First-principles data

Task: estimate the LAK result for the Zr site occupied by Al in a stack of amorphous ZrO2 between two TiN(001) contacts with an extra 5.2 O per nm² (in amorphous ZrO2, 8.4 Å from the outermost electrode layer at interface 1, site with 6 O nearest neighbours, areal density 8.6×10¹³ cm⁻²) (remark: one site in one model).
Answer: charge state at the electrode Fermi level -1 e, number of electrons donated to the metal gate by the defect, Bader partitioning -0.35 and Q_Bader(Al) 2.58 e

Q: What does r2SCAN give for an O vacancy in a stack of monoclinic HfO2(001) between TiN(111) electrodes (8.4 Å from the electrode's outer plane at interface 1, in the monoclinic HfO2, at a site bonded to 3 Hf, 6.3×10¹³ per cm²) (remark: one site in one model)?
A: The charge state at the electrode Fermi level is 0.00 e, the number of electrons donated to the metal gate by the defect, Bader partitioning is 0.01 and the shortest distance across the vacancy, Hf-Hf is 3.28 Å.